First-principles data

| crystal | symmetry | case | method | result |
|---|---|---|---|---|
| tetragonal Co2P2Sc (103) | I4/mmm | - | r2SCAN | work function 4.08 eV |
| YRu2Ge2 | I4/mmm | - | r2SCAN | magnetic moment 0.00 μB/atom |
| hexagonal O3ScY | P63cm | - | r2SCAN | bulk modulus 162 GPa |
| monoclinic B8Ho4Si3 | P21 | treated as non-magnetic | r2SCAN | formation energy -0.60 eV/atom |
| monoclinic AlGaHf2 | C2/m | - | r2SCAN | bulk modulus 126 GPa |
| trigonal Al2GeS4 | P-3m1 | - | r²SCAN+D4 | shear modulus 23 GPa; Young's modulus 57 GPa |
| tetragonal Ge2SbTeZr2 | P4/nmm | - | r²SCAN+rVV10 | formation energy -0.81 eV/atom |
| monoclinic Hf2Lu4Na3O12Rb | C2/m | - | r2SCAN | shear modulus 33 GPa; Young's modulus 84 GPa |